DFT results

Compound  Symmetry  Case  Theory  Remark  Result
post-reaction complex of the gas-phase protolysis Zr(N(CH3)2)4 + CH3OH → Zr(N(CH3)2)3(CH3O) + HN(CH3)2  -  singlet  ωB97X-D3(BJ)  -  r(H–N) for the bond made in the reaction 1.02 angstrom; H-N Mayer bond order (bond formed by the reaction) 0.94
C_i near the SiO2/4H-SiC(1-100) interface  -  0.6 Å into the amorphous SiO2 from interface 2, bonded to 1 C + 1 O at charge +2, bonded to 1 C + 2 Si at charge -2  HSE06 hybrid DFT  one site in one model; this method missed its lab check  defect effective U parameter centered on charge state +1 1.18 eV; defect effective U parameter centered on charge state 0 1.36 eV
GaN (gallium nitride)  -  Sc incorporated on the Ga sublattice adjacent to a vacant Ga site, charge 0, spin 3/2, about Cs symmetry, nucleus: Ga with 4 N at 1.93 to 1.95 Å, 3.89 Å from the atom with the most spin  HSE06 hybrid DFT  the isotropic part lacks core polarization  smallest-magnitude principal value of the ⁶⁹Ga hyperfine tensor -29.3 MHz; gallium-69 hyperfine parameter along the principal axis of second-strongest coupling -32.4 MHz; largest-magnitude principal value of the ⁶⁹Ga hyperfine tensor -33.2 MHz
bixbyite In2O3  Ia-3  C on O's site next to F on O's site, charge 0, spin 1/2, about C1 symmetry, nucleus: O with 4 In at 2.14 to 2.33 Å, 2.79 Å from the atom with the most spin  HSE06 hybrid DFT  this charge is never the stable one  p contribution to the site's PAW-sphere spin magnetisation 0.080 electrons
Sn-doped antipolar orthorhombic Pbca ZrO2 with 6.25% of the cation sites occupied by Sn  -  clamped to the polar phase's (111) plane at 0% biaxial strain, in its own lowest orientation, one quasi-random Zr30Sn2O64 cell  GGA-PBEsol  not checked against measurements  energy difference from the polar Pca2_1 film, E − E_film(Pca2_1) -9.0 meV per formula unit
AlN(10-10) with 1 ML of NH2 on Al and 1 ML of H on N (1 ML = one per top-layer atom of that element)  -  N atom (bonded to 2 C and Hf) of intact adsorbed Hf(NMe2)4, coverage 1.08 per nm²  PBEsol ΔSCF on r2SCAN+rVV10 geometries  its lab check passed, but had no case like this  N 1s binding energy (referenced to the vacuum level of the adsorbate-free surface, calibrated to one measured line) 401.38 eV; N 1s binding energy shift relative to the substrate peak 0.43 eV
Zn at an Pd site in a-Pd80Si20  -  mean over sites  r2SCAN meta-GGA  not checked against measurements; a learned potential made the glass; only 2 sites gave a value; sites were chosen for an easy hop of the host's atom  attractive interaction energy with a neighbouring Pd vacancy (negative if repulsive) -0.01 eV
(101)-oriented α-cristobalite SiO2 with a single-silanol surface concentration of 4.9 × 10¹⁴ cm⁻²  -  F atom (in F4W; bonded to W; one of 2 alike) of the adsorbed product of the step O-H* + O-WF5* → (O)2WF4* + HF (earlier: WF6 binds at O-H and loses F as HF), coverage 0.61 per nm²  PBEsol ΔSCF on r2SCAN+rVV10 geometries  its lab check passed, but had no case like this; the product may have lower forms; less sure, as electrons probably drifted into a level that the hole pulls down  F 1s binding energy (referenced to the vacuum level of the adsorbate-free surface, calibrated to one measured line) 691.37 eV